First-principles data

orthorhombic WSi3O8 (#71) by r²SCAN (remark: doubtful: the gap is so narrow that the bands may be inverted) -> electron band mass 2.16 m_e
orthorhombic Ba2In5Al3 (#21), Sn dopant on an Al site (5-fold site), sublattice concentration 1/9 by HSE06 -> mean density of states in a window of roughly ±0.4 eV centred on EF 0.248 states/eV per atom
VSn2, (0001) thin film, about 7 Å thick, with aluminum in place of the outermost tin by GGA-PBEsol (remark: doubtful) -> mean distance to the closest neighbouring atom 2.745 Å, vertical distance between the top and bottom atoms 4.678 Å, nearest-neighbour distance from a substitution site to the rest of the slab 2.767 Å
orthorhombic Ga5PAs4 (#44) by r²SCAN -> atomic volume 22.2 Å3/atom